Calculated properties

gold(110) contact on lanthanum lutetium oxide (100) by r²SCAN+rVV10 with HSE06 band edges (remark: this method failed a lab check: a barrier's change between two metals on one substrate) -> Ec − EF at the interface 3.87 eV, EF − Ev at the interface 2.69 eV